{"formula": "[Al(C2H4NO2)(H2O)4]²⁺(aq)", "case": "octahedral, singlet, ligand bound by 1 amine N and 1 carboxyl O; ligand, in any protonation state: glycinate", "xc": "B3LYP-D4/C-PCM with no outer waters", "r(Al–O_carboxyl) [angstrom]": 1.842, "d(Al–N_amine) [angstrom]": 2.006, "d_min(Al–OH2) [angstrom]": 1.918, "longest Al–O(H2O) bond [angstrom]": 1.934}